r²SCAN+rVV10 predicts that a top Cu atom (originally bonded to 4 Cl) carrying 1 dmpe (dmpe = 1,2-bis(dimethylphosphino)ethane) on CuCl2(001) facet (1.67 nm² slab cell) (remark: a lower magnetic state may exist; a state may be metastable) has a Bader atomic charge of Cu of 0.71 e, a sum of the Bader charges of the ligands of 0.75 e, an outward shift of the Cu atom of 2.52 Å, a shortest bond length between the Cu atom and the surface of 2.34 Å and a number of unbroken bonds between the Cu atom and the surface of 3.